Computed values

Within HSE, a defect pair of a copper interstitial defect and a calcium atom occupying an aluminum lattice site in alpha-Al$_{2}$O$_{3}$ (charge +2, spin 1, about C1 symmetry, nucleus: O with 4 Al at 1.90 to 2.14 Å and 1 Cu at 1.92 Å, 1.92 Å from the atom with the most spin) is found to have a net p spin on the atom (in its PAW sphere) of 0.132 electrons.